Within rev-vdW-DF2, O occupying a subsurface interstitial site under ferromagnetic Co(0001) (the most weakly bound atom of an adsorbed layer of 4.2 O atoms/nm² (2 per cell), with the others left on the surface, most stable site 2.15 to 4.3 Å deep) is found to have a vibrational frequency of O in the fixed host (lowest of three modes) of 470 cm⁻¹, a vibrational frequency of O in the fixed host (middle of three modes) of 487 cm⁻¹ and a vibrational frequency of O in the fixed host (highest of three modes) of 494 cm⁻¹.
a single O atom inserted into amorphous Cu50Zr50 (in one cell, at the most stable site, with nearby atoms Zr 2.18, Zr 2.23, Zr 2.28, Zr 2.34, Zr 2.36, Zr 2.49 Å away) was studied in r²SCAN (remark: a learned potential made the glass), where its vibrational frequency of O in the fixed host (lowest of three modes) equals 287 cm⁻¹, its vibrational frequency of O in the fixed host (middle of three modes) equals 351 cm⁻¹ and its vibrational frequency of O in the fixed host (highest of three modes) equals 443 cm⁻¹.
the transition state for diffusion of O into the Al/Ni-terminated NiAl(110) surface (the most weakly bound atom of an adsorbed layer of 5.7 O atoms/nm² (4 per cell), with the others left on the surface, between its most stable site on the surface and that up to 2.15 Å deep) was studied in rev-vdW-DF2 (remark: the saddle leads to a state with another adatom moved), where its vibrational frequency of O in the fixed host (lower of two modes across the path) equals 431 cm⁻¹ and its vibrational frequency of O in the fixed host (higher of two modes across the path) equals 641 cm⁻¹.
a single O atom inserted into amorphous Ti38B25N37 (in one cell, at the most stable site, with nearby atoms Ti 1.98, Ti 2.00, Ti 2.04, Ti 2.15 Å away) was studied in r²SCAN (remark: a most stable site has a host atom moved to another place, and a lower one may have been missed; a learned potential made the glass), where its vibrational frequency of O in the fixed host (lowest of three modes) equals 345 cm⁻¹, its vibrational frequency of O in the fixed host (middle of three modes) equals 457 cm⁻¹ and its vibrational frequency of O in the fixed host (highest of three modes) equals 515 cm⁻¹.
the transition-state structure for O diffusing into Ti5Si3(0001) (Si/Ti termination) (the most weakly bound atom of an adsorbed layer of 10.4 O atoms/nm² (5 per cell), with the others left on the surface, between its most stable site on the surface and that up to 2.15 Å deep) was studied in rev-vdW-DF2 (remark: the saddle leads to a state with another adatom moved), where its vibrational frequency of O in the fixed host (lower of two modes across the path) equals 497 cm⁻¹ and its vibrational frequency of O in the fixed host (higher of two modes across the path) equals 764 cm⁻¹.
atomic O on the Si-terminated hexagonal MoSi2(10-11) surface (the most weakly bound atom of an adsorbed layer of 5.6 O atoms/nm² (4 per cell), with the others left on the surface, most stable site) was studied in rev-vdW-DF2, where its vibrational frequency of O in the fixed host (lowest of three modes) equals 379 cm⁻¹, its vibrational frequency of O in the fixed host (middle of three modes) equals 454 cm⁻¹ and its vibrational frequency of O in the fixed host (highest of three modes) equals 627 cm⁻¹.
O occupying a subsurface interstitial site under ferromagnetic Ni(111) (the most weakly bound atom of an adsorbed layer of 4.2 O atoms/nm² (2 per cell), with the others left on the surface, most stable site 2.15 to 4.3 Å deep) was studied in rev-vdW-DF2, where its vibrational frequency of O in the fixed host (lowest of three modes) equals 434 cm⁻¹, its vibrational frequency of O in the fixed host (middle of three modes) equals 449 cm⁻¹ and its vibrational frequency of O in the fixed host (highest of three modes) equals 468 cm⁻¹.
Within rev-vdW-DF2, the transition state for diffusion of O into the Co/Si-terminated CoSi(100) surface (the most weakly bound atom of an adsorbed layer of 10.3 O atoms/nm² (8 per cell), with the others left on the surface, between its most stable site up to 2.15 Å deep and that 2.15 to 4.3 Å deep) is found to have a vibrational frequency of O in the fixed host (lower of two modes across the path) of 470 cm⁻¹ and a vibrational frequency of O in the fixed host (higher of two modes across the path) of 760 cm⁻¹.